Computed values

ordered Ta₀.₅Nb₀.₅N (space group #187) | PBEsol | energy of formation: -1.3 eV per atom
Ba₂TiPbO₆ (space group #123) | PBEsol | bulk modulus: 147 GPa
Ge₂Si (space group #12) | Tersoff (force field) (remark: without LO-TO splitting) | top optical phonon: 498 cm⁻¹
NaCl-type hafnium(IV) carbide, +0.5% isotropic strain within the (001) plane | PBEsol (remark: without LO-TO splitting) | top optical phonon: 458 cm⁻¹